Simulation summary

monoclinic As16In8Mg3Sn4V in Cm, No. 8 by r2SCAN+rVV10 → net magnetic moment μ 0.00 Bohr magnetons per atom